Calculated properties

β-Al<sub>9</sub>Mn<sub>3</sub>Si, silver replacing manganese, 1 in every 6 substituted | r²SCAN+rVV10 (remark: doubtful: the moment doesn't fit the electron count, so bands are partly filled on this k-mesh) | net spin moment of the cell 8.541 μB | largest spin moment on one atom 2.106 μB
Ti<sub>2</sub>WO<sub>6</sub> (C222), scandium replacing tungsten, 1 in every 4 substituted | HSE12s | net spin moment of the cell 5 μB | largest spin moment on one atom 0.636 μB
FeIn2Se4 (I-4), Cu substituting for Fe, 1 in 5 | r²SCAN+rVV10 | net spin moment of the cell 17 μB | largest spin moment on one atom 3.532 μB
Rb2PoBr6 (Fm-3m), Sb substituting for Po, 1 in 4 | DFT (LDA) | net spin moment of the cell 0.942 μB | largest spin moment on one atom 0.149 μB
Al<sub>2</sub>SiO<sub>5</sub> (Pnnm), bismuth replacing silicon, 1 in every 4 substituted | TASK | net spin moment of the cell 0.996 μB | largest spin moment on one atom 0.213 μB
Ni<sub>11</sub>HfP (C2/m), neutral vacant nickel site (next to 10 Ni), 26-site supercell | DFT-PBEsol (remark: doubtful: two programs disagree under PBEsol) | net spin moment of the cell 0.498 μB
CuAsSe<sub>2</sub> (Pnma), manganese replacing copper, 12.5% Mn-doped | rVV10 (remark: doubtful: the moment doesn't fit the electron count, so bands are partly filled on this k-mesh) | net spin moment of the cell 4.917 μB | largest spin moment on one atom 4.067 μB
MgCd2Se3 (Imm2), neutral Cd vacancy, 30-atom cell | DD-PBE0 (remark: doubtful) | net spin moment of the cell 2 μB
OsY<sub>4</sub>Br<sub>4</sub> (C2/c), rhenium replacing osmium, 1 in every 4 substituted | DFT-r2SCAN (remark: doubtful) | net spin moment of the cell 0.334 μB | largest spin moment on one atom 0.019 μB
W<sub>2</sub>La<sub>2</sub>O<sub>9</sub> (P-1), barium replacing lanthanum (site 2 of 2), 1 in every 4 substituted | DFT-PBEsol | net spin moment of the cell 1 μB | largest spin moment on one atom 0.389 μB
CrV2MoO6 (R3), In substituting for Mo, 1 in 4 | DFT-r2SCAN (remark: not the ground state; doubtful) | net spin moment of the cell 19 μB | largest spin moment on one atom 2.506 μB
WBaO<sub>4</sub> (C2/c), antimony replacing tungsten, 1 in every 4 substituted | DFT-PBEsol (remark: doubtful: it relaxed to a cell whose proportions differ from the given one's by over 8%) | net spin moment of the cell 1 μB | largest spin moment on one atom 0.148 μB
Fr<sub>2</sub>AsCl<sub>5</sub> (I4mm), neutral vacant chlorine site (site 2 of 2), 32-site supercell | DFT-PBEsol | net spin moment of the cell 1 μB | largest spin moment on one atom 0.331 μB
Ga<sub>4</sub>In<sub>2</sub>PSb<sub>5</sub> (P3m1), tin replacing antimony (site 2 of 5), 5% Sn-doped | DFT-PBEsol (remark: doubtful) | net spin moment of the cell 0.108 μB | largest spin moment on one atom 0.006 μB
NbAg<sub>3</sub>S<sub>2</sub>Se<sub>2</sub> (Cmm2), molybdenum replacing niobium, 1 in every 4 substituted | TASK | net spin moment of the cell 0.999 μB | largest spin moment on one atom 0.927 μB
MgCd3Zn2O6 (R3), Ag substituting for Cd, 1 in 12 | DFT-r2SCAN | net spin moment of the cell 1 μB | largest spin moment on one atom 0.305 μB
zinc-blende ZnS (F-43m), arsenic replacing zinc, 1 in every 27 substituted | DFT-PBEsol (remark: doubtful: the moment doesn't fit the electron count, so bands are partly filled on this k-mesh) | net spin moment of the cell 0.750 μB | largest spin moment on one atom 0.229 μB
Bi<sub>2</sub>FeMgO<sub>6</sub> (R3), scandium replacing magnesium, 1 in every 4 substituted | DFT-HSE06 | net spin moment of the cell 17 μB | largest spin moment on one atom 4.193 μB
AlSc<sub>4</sub>Y<sub>3</sub>N<sub>8</sub> (P2), neutral vacant yttrium site (site 2 of 3), 32-site supercell | DFT-PBEsol (remark: doubtful: the moment doesn't fit the electron count, so bands are partly filled on this k-mesh) | net spin moment of the cell 0.775 μB | largest spin moment on one atom 0.094 μB
tetragonal TiSrO<sub>3</sub> (I4/mcm), gold replacing titanium, 1 in every 8 substituted | GAM (remark: doubtful) | net spin moment of the cell 0.112 μB | largest spin moment on one atom 0.041 μB
Tl<sub>2</sub>CaBr<sub>4</sub> (P-1), neutral vacant bromine site (2-fold site), 35-site supercell | DFT-PBEsol | net spin moment of the cell 1 μB | largest spin moment on one atom 0.155 μB
GaBiO<sub>2</sub>S (P4mm), arsenic replacing sulfur, 1 in every 6 substituted | DFT-PBEsol | net spin moment of the cell 0.999 μB | largest spin moment on one atom 0.258 μB
NaYO2 (C2/c), neutral Na vacancy (site 2 of 2), 32-atom cell | DFT-PBEsol | net spin moment of the cell 0.998 μB | largest spin moment on one atom 0.183 μB
SnVW<sub>2</sub>S<sub>8</sub> (Cm), tantalum replacing tungsten (site 1 of 2), 1 in every 4 substituted | HSE12s | net spin moment of the cell 3.246 μB | largest spin moment on one atom 1.730 μB